compound & space group & system & method & result \\
\hline
cubic double perovskite Ba$_2$NbO$_6$Y & - & +1.5% biaxial strain in the (110) plane & r2SCAN & wavenumber of the lowest-lying optical phonon at the Brillouin zone centre (negative if imaginary) -79.33 1/cm; mean electronic dielectric constant ε$_∞$ 4.422; long-wavelength refractive index n$_∞$ averaged over polarisation directions 2.103 \\
LiORbS & No. 156 & - & SevenNet-0 (machine-learned potential) & wavenumber of the lowest-lying optical phonon at the Brillouin zone centre (negative if imaginary) 28.35 1/cm \\
K$_3$NbO$_9$Ta$_2$ & No. 123 & - & SevenNet-l3i5 (machine-learned potential) & wavenumber of the lowest-lying optical phonon at the Brillouin zone centre (negative if imaginary) -170.0 1/cm \\
In3GaSe4 & P3m1 & - & PET-OMat-S+D3(BJ) (machine-learned potential) & wavenumber of the lowest-lying optical phonon at the Brillouin zone centre (negative if imaginary) 17.83 1/cm \\